Computed values

Ba1 Mg2 P2 (P-3m1)
functional: PET-OMAD-S (machine-learned potential)
atomic volume: 25 Å3/atom

Zn3S2Se (Imm2)
functional: r2SCAN
atomic volume: 21 Å3/atom